DFT results

Compound; Symmetry; System; Method; Remark; Directional harmonic mean hole mass ⟨1/m_h*⟩⁻¹ [m₀]
YSc2Al2N5; I4/mmm; -; DFT (r2SCAN); -; 0.357
monoclinic C3H3BrN2S3; P2_1/m, monoclinic; -; r2SCAN+D3(BJ); -; 2.567
tetragonal BaCaPb; P4/nmm, tetragonal; -; DFT (PBEsol); doubtful: the gap is so narrow that the bands may be inverted; 0.175
ruthenocene (C10H10Ru); -; +1.5% shear strain between [100] and [001]; TASK; doubtful; 6.163